{"formula": "Ga7AlSb8", "sg": "F-43m", "case": "interstitial Sb", "xc": "r2SCAN+rVV10 with HSE06 band edges", "photoluminescence linewidth at 300 K for recombination of a valence-band hole with the defect in charge state -1 [eV]": 0.18}
{"formula": "WO3", "sg": "P-421m", "case": "S on O's site, site 4e at 0.24 0.74 0.51", "xc": "r2SCAN with HSE06 band edges", "remark": "further charges may be stable; The perfect crystal gains by a distortion that a defect or a carrier set off in another calculation, so it is probably unstable at 0 K, and these numbers are for the undistorted form", "photoluminescence linewidth at 300 K for recombination of a valence-band hole with the defect in charge state 0 [eV]": 0.61}
{"formula": "BaCa(CO3)2", "sg": "P21/m", "case": "N on O's site, site 4f at 0.35 0.54 0.11", "xc": "r2SCAN with HSE06 band edges", "full width at half maximum of the emission band at 300 K for electron capture at charge 0 [eV]": 0.85}
{"formula": "Sr2GaTaO6", "sg": "I4/m", "case": "F on O's site, site 8h at 0.22 0.28 0", "xc": "r2SCAN with HSE06 band edges", "remark": "further charges may be stable", "photoluminescence linewidth at 300 K for recombination of a valence-band hole with the defect in charge state 0 [eV]": 0.73}